Rb2Tl2Te3 (C2/m) / r2SCAN+rVV10 / volume: 43.1 Å³/atom
rubidium cerium ruthenium hydride RbCeRuH6 (F-43m) / r2SCAN meta-GGA / highest NQR line (H): 0.044 MHz